- cubic YNi4Sn12 intermetallic (Im-3): r²SCAN colour CIELAB (L*) 86, colour CIELAB (a*) 1, colour CIELAB (b*) 1, colour CIELAB (C*) 2
- BaCaPd2Zn2 (P-3m1): r²SCAN colour CIELAB (L*) 83, colour CIELAB (a*) -5, colour CIELAB (b*) 8, colour CIELAB (C*) 10
- monoclinic Y6SbTe5 (C2/m): r2SCAN+rVV10 colour CIELAB (L*) 45, colour CIELAB (a*) 13, colour CIELAB (b*) -13, colour CIELAB (C*) 18
- orthorhombic Y2Zn3Ge4 (yttrium zinc germanide) (Cmce): r²SCAN colour CIELAB (L*) 81, colour CIELAB (a*) 1, colour CIELAB (b*) 1, colour CIELAB (C*) 2
- orthorhombic CaPdZn2Ge (calcium palladium zinc germanide) (Imm2): r²SCAN colour CIELAB (L*) 80, colour CIELAB (a*) 1, colour CIELAB (b*) 6, colour CIELAB (C*) 6
- orthorhombic LaAl4 intermetallic (Imma): r²SCAN colour CIELAB (L*) 86, colour CIELAB (a*) -1, colour CIELAB (b*) -1, colour CIELAB (C*) 1
- orthorhombic La4NiIr3 intermetallic (Pmm2): r²SCAN colour CIELAB (L*) 81, colour CIELAB (a*) -1, colour CIELAB (b*) 1, colour CIELAB (C*) 2
- tetragonal Ta2NbMo5 intermetallic (I4/mmm): r²SCAN colour CIELAB (L*) 79, colour CIELAB (a*) 2, colour CIELAB (b*) -1, colour CIELAB (C*) 2
- cubic TiRuRhGa intermetallic (F-43m): r²SCAN colour CIELAB (L*) 77, colour CIELAB (a*) 3, colour CIELAB (b*) -1, colour CIELAB (C*) 3
- cubic GdRh4Cd intermetallic (F-43m): r²SCAN colour CIELAB (L*) 84, colour CIELAB (a*) 1, colour CIELAB (b*) 3, colour CIELAB (C*) 3
- hexagonal Mg2IrAl3 intermetallic (P6_3/mmc): r²SCAN colour CIELAB (L*) 77, colour CIELAB (a*) -2, colour CIELAB (b*) -5, colour CIELAB (C*) 5
- YbU(BO3)2 (R-3): r2SCAN+U colour CIELAB (L*) 39, colour CIELAB (a*) 0.00, colour CIELAB (b*) -2, colour CIELAB (C*) 2